Simulation summary

aqueous-phase hydrolysis of the Si-O linkage by H3O⁺ in the Si(OH)2F-OSiH3 cluster representing SiO2, 4 further explicit waters, etchant at 1 mol/L, associative path by PBE0-D3(BJ)/SMD//B3LYP-D4 (remark: this method missed its lab check; probably too high, as the hydronium must stay beside the bond) → Gibbs energy of the fourth transition state relative to the separated reactants (Si-O breaks, 25 °C) 67.1 kJ/mol, Gibbs energy of the product complex relative to the separated reactants (25 °C) 37.2 kJ/mol
HF/H3PO4-induced Si–O scission in SiF3-OSiH3 (a cluster mimicking SiO2) in aqueous medium, 3 further explicit waters, etchant at 1 mol/L, its parts already together, associative path by r2SCAN-D4/SMD//B3LYP-D4 (remark: this method missed its lab check) → Gibbs energy of the fourth transition state relative to the separated reactants (Si-O breaks and H transfer, 25 °C) 22.7 kJ/mol, Gibbs energy of the product complex relative to the separated reactants (25 °C) 10.5 kJ/mol
the aqueous cleavage of the In-O bond of In(OH)2(H2O)-OIn(OH)2(H2O) (a cluster model of In2O3) by H3PO4, 3 further explicit waters, etchant at 1 mol/L, a path on which the metal first binds the new group by ωB97M-V/C-PCM//B3LYP-D4 (remark: this method missed its lab check; includes the metal's uptake of water; the metal may hold too few waters; forms with a further bridge, which can be much lower, were left out) → Gibbs energy of the fourth transition state relative to the separated reactants (In-O breaks, 25 °C) -85.3 kJ/mol, Gibbs energy of the product complex relative to the separated reactants (25 °C) -71.6 kJ/mol
the aqueous cleavage of the Si-O bond of SiF3-OSi(OH)2F (a cluster model of SiO2) by acid hydrolysis with H3O⁺, 3 further explicit waters, etchant at 1 mol/L, associative path by ωB97M-V/C-PCM//B3LYP-D4 (remark: this method missed its lab check; probably too high, as the hydronium must stay beside the bond) → Gibbs energy of the fourth transition state relative to the separated reactants (Si-O breaks, 25 °C) 73.8 kJ/mol, Gibbs energy of the product complex relative to the separated reactants (25 °C) 62.8 kJ/mol
oxidation of the Ge-Sn bond in the GeSn cluster model GeF3-SnH3 by aqueous peracetic acid, 3 further explicit waters, etchant at 1 mol/L, multistep oxidation by PBE0-D3(BJ)/SMD//B3LYP-D4 (remark: this method missed its lab check) → Gibbs energy of the fourth transition state relative to the separated reactants (Sn-O forms and Sn-O breaks, 25 °C) 37.6 kJ/mol, Gibbs energy of the fourth intermediate relative to the separated reactants (with the bond broken and nothing in its place, 25 °C) 35.8 kJ/mol, Gibbs energy of the fifth transition state relative to the separated reactants (Ge-O forms and O-O breaks, 25 °C) 83.0 kJ/mol, Gibbs energy of the product complex relative to the separated reactants (25 °C) -349.9 kJ/mol
cleavage of the Ti–O bond by H3PO4 in water for the Ti(OH)3-OTi(OH)3 cluster model of TiO2, 3 further explicit waters, etchant at 1 mol/L, a path on which the metal first binds the new group by r2SCAN-D4/SMD//B3LYP-D4 (remark: this method missed its lab check; in ωB97M-V/SMD it lies below a neighboring minimum, so is no barrier from that side; includes the metal's uptake of water; the metal may hold too few waters; forms with a further bridge, which can be much lower, were left out) → Gibbs energy of the fourth transition state relative to the separated reactants (Ti-O breaks, 25 °C) 0.9 kJ/mol
hydrolytic Si–N scission by liquid H2O in a SiF3-NHSiH3 cluster representing silicon nitride, 3 further explicit waters, in pure water, associative path by PBE0-D3(BJ)/SMD//B3LYP-D4 (remark: this method missed its lab check; no saddle was found, so a constrained structure stands in for it) → Gibbs energy of the fourth transition state relative to the separated reactants (Si-N breaks, 25 °C) -5.2 kJ/mol
aqueous-phase silicon–nitrogen bond hydrolysis assisted by H2SO4 in silicon nitride modeled as the Si(NHSiH3)2F-NHSiH3 cluster, 3 further explicit waters, etchant at 1 mol/L, its parts already together, associative path by LC-ωPBE-D3(BJ)/SMD//B3LYP-D4 (remark: this method missed its lab check) → Gibbs energy of the fourth transition state relative to the separated reactants (2 H transfers, 25 °C) 14.9 kJ/mol, Gibbs energy of the fourth intermediate relative to the separated reactants (adduct, 25 °C) -1.1 kJ/mol, Gibbs energy of the fifth intermediate relative to the separated reactants (adduct, 25 °C) -6.6 kJ/mol, Gibbs energy of the fifth transition state relative to the separated reactants (Si-O breaks, 25 °C) 20.8 kJ/mol, Gibbs energy of the sixth intermediate relative to the separated reactants (adduct, 25 °C) 4.9 kJ/mol, Gibbs energy of the seventh intermediate relative to the separated reactants (adduct, 25 °C) -10.8 kJ/mol